Simulation summary

When Nb5Si3 (I4/mcm) is measured, the density is 7.16 g/cm³. When Nb5Si3 (No. 140) is calculated with r²SCAN+rVV10, the mass density is 7.11 g/cm^3, the ΔE vs. competing phases is -61 meV/atom, the cohesive energy (E_coh) is 6.79 eV atom⁻¹ and the DOS(E_F) is 0.37 per eV per atom.
We ran DFT (r2SCAN) on a (110)-oriented surface of chalcopyrite LiInTe2 (No. 122) and found that its ionization potential is 5.85 eV.
When Mn5Cd2Si (No. 139) is calculated with DFT (r2SCAN) (remark: the magnetic order is undecided), the highest magnetic moment on any atom is 3.77 μ_B, the saturation magnetisation μ_0M_s is 0.26 T, the modulus of the electron spin polarization P(E_F) is 1 % and the lowest energy among non-FM spin configurations, referenced to FM is -118 meV per magnetic atom.
When MnRhGe (No. 46) is calculated with DFT (r2SCAN), the elongation of the Wulff shape is 1, the Wulff shape flatness is 1.12, the proportion of the equilibrium particle surface occupied by the dominant facet type is 42 %, the Wulff-shape surface energy Σγ_hkl A_hkl/ΣA_hkl is 1.517 J m⁻², the formation energy ΔE_f for a 5 nm crystallite is -0.353 eV atom⁻¹ and the sphericity of the Wulff shape is 0.94.
We ran DFT (r2SCAN) on Cu2GaGePS3 (Cm) and found that its E_f is -0.49 eV atom⁻¹.
Measurements on LaCuOS (P4/nmm) find a density of 6.14 g/cm³ (measured density). When LaCuOS (No. 129) is calculated with DFT (r2SCAN), the mass density is 6.15 g/cm^3, the ΔE vs. competing phases is -21 meV/atom and the cohesive energy (E_coh) is 5.67 eV atom⁻¹.
When BaZnS2 (No. 62) is calculated with DFT (r2SCAN), the hydrogenic donor ionization energy E_D is 32.0 meV, the a_B* of a hydrogen-like donor is 13.3 Å and the static dielectric constant for point-charge screening is 17.2.
When a (010)-oriented surface of HfZr2O (No. 15) is calculated with DFT (r2SCAN), the workfunction is 3.65 eV.
When Hf on Nb's site in YNbO2(SeO3)2 (Cmce) is calculated with r²SCAN, against HSE06's band edges, the donor ionisation energy (E_C − E_D) is 3.03 eV, the acceptor ionization energy is 0.88 eV, the energy separation between the deepest defect level and the nearest band edge is 0.88 eV, the peak emission energy E_em of the defect is 1.69 eV and the classical capture barrier is 0.57 eV.
In the lab, CsYHgSe3 (Cmcm) shows a band gap of 2.54 eV (orthorhombic, single crystal, (001) face, measured on (001) crystal face). When CsYHgSe3 (No. 63) is calculated with QSGW with the vertex, the E_g (QSGW with vertex corrections) is 3.06 eV and the lowest direct QP bandgap (QSGW incl. vertex correction) is 3.06 eV.
We ran DFT (r2SCAN) on CaSb2Se2F4 (No. 139) and found that its E_f is -2.12 eV atom⁻¹.
When Ti3Si2 (No. 127) is calculated with DFT (r2SCAN), the mass density is 4.38 g/cm^3, the ΔE vs. competing phases is 13 meV/atom, the cohesive energy (E_coh) is 5.47 eV atom⁻¹ and the DOS(E_F) is 0.75 per eV per atom.